| formula | space group | method | remark | result |
|---|---|---|---|---|
| PbSnO2 | P4mm | r2SCAN+rVV10 | - | magnetic moment per atom 0.00 μ_B/atom |
| AlIn3PAs3/AlGaAsSb (cation first, ε = +1.2% in AlGaAsSb) | - | HSE06 with PBE spin-orbit shift and PBE potential alignment | positive if it keeps its carrier in the second material | valence band offset (VBO) 0.451 eV; conduction-band offset ΔE_c -0.161 eV |